Simulation summary

A neutral O interstitial (O_i) in MoTe4Ti in P-6m2, no. 187 (24-atom supercell) was studied in DFT (PBE), where its D(E) averaged from about 0.4 eV below to about 0.4 eV above E_F equals 0.363 states/eV per atom.

Within DFT (PBEsol), S-site Br (Br_S) (4-fold site) in hexagonal copper monosulfide (with 16.7% bromine) (remark: doubtful) is found to have a D(E) averaged from about 0.4 eV below to about 0.4 eV above E_F of 0.545 states/eV per atom.

Within DFT (PBE), a neutral Pd-on-Si antisite in PtPdSi in I-4m2 (24-atom cell) is found to have a D(E) averaged from about 0.4 eV below to about 0.4 eV above E_F of 0.382 states/eV per atom.

Cu-site Cd (Cd_Cu) in Cu2NiS8Ti3 in R-3m, no. 166 (site fraction 1/4) was studied in DFT (PBE), where its D(E) averaged from about 0.4 eV below to about 0.4 eV above E_F equals 0.431 states/eV per atom, its spin polarisation of the electronic states near the Fermi level equals 6.73 %, its net μ_spin per cell equals 3.264 μB and its maximum site-projected spin moment equals 0.897 μB.

Mg14ZnAl in Amm2 was studied in DFT (PBE), where its D(E) averaged from about 0.4 eV below to about 0.4 eV above E_F equals 0.406 states/eV per atom.

Within r2SCAN meta-GGA, CuBiOTe in P4/nmm (remark: doubtful) is found to have a D(E) averaged from about 0.4 eV below to about 0.4 eV above E_F of 0.088 states/eV per atom.

Within vdW-DF-C09, a neutral missing S atom (v_S) (6-fold site) in OSSeTi2 in P-6m2, no. 187 (30-atom supercell) is found to have a D(E) averaged from about 0.4 eV below to about 0.4 eV above E_F of 0.715 states/eV per atom.

Co2Ni2RuSi10 in Imm2, no. 44 was studied in DFT (PBE), where its D(E) averaged from about 0.4 eV below to about 0.4 eV above E_F equals 0.302 states/eV per atom and its mixing energy relative to Co3Ni2Si10 and Ru3Ni2Si10 in the Immm structure equals 5.016 meV per atom.

Within LDA (VWN), C2TaW in P-6m2, no. 187 is found to have a D(E) averaged from about 0.4 eV below to about 0.4 eV above E_F of 0.492 states/eV per atom.

Ca2InMg3 in R-3m, no. 166 was studied in DFT (PBEsol), where its D(E) averaged from about 0.4 eV below to about 0.4 eV above E_F equals 0.614 states/eV per atom.

N2NbV in P-6m2, no. 187 was studied in r2SCAN meta-GGA, where its D(E) averaged from about 0.4 eV below to about 0.4 eV above E_F equals 0.146 states/eV per atom.

In3Te4 in R-3m, no. 166 was studied in r2SCAN meta-GGA, where its D(E) averaged from about 0.4 eV below to about 0.4 eV above E_F equals 0.221 states/eV per atom.

Within r2SCAN meta-GGA, Fe-site Au (Au_Fe) in iron(II) aluminate spinel (site fraction 1/4) (remark: doubtful) is found to have a D(E) averaged from about 0.4 eV below to about 0.4 eV above E_F of 0.159 states/eV per atom and a spin polarisation of the electronic states near the Fermi level of -22.51 %.

hcp lithium metal in P63/mmc, no. 194 was studied in DFT (PBE), where its D(E) averaged from about 0.4 eV below to about 0.4 eV above E_F equals 0.454 states/eV per atom.

Within PW91, C-site O (O_C) (site 1 of 3) in tin carbide (SnC) in P3m1, no. 156 (site fraction 1/12) is found to have a D(E) averaged from about 0.4 eV below to about 0.4 eV above E_F of 0.132 states/eV per atom.

CdIn3Pt2Zn2 in I4mm, no. 107 was studied in DFT (PBE), where its D(E) averaged from about 0.4 eV below to about 0.4 eV above E_F equals 0.243 states/eV per atom.